Computed values

Within LDA, MgZnGa4Se6Te2 (C2) is found to have an E_form of -0.6 eV per atom.